DFT results

[r2SCAN meta-GGA] La₂Ir₅Cu₅ (Pmmm): optical dielectric constant (real part, 633 nm) = -7.2, ε2 at 633 nm = 24